DFT-r2SCAN gives monoclinic FrLiCO3 (P21/c) an average partial charge on francium by Bader partitioning of 0.91 e, an average partial charge on lithium by Bader partitioning of 0.90 e, an average partial charge on carbon by Bader partitioning of 2.31 e and an average partial charge on oxygen by Bader partitioning of -1.37 e.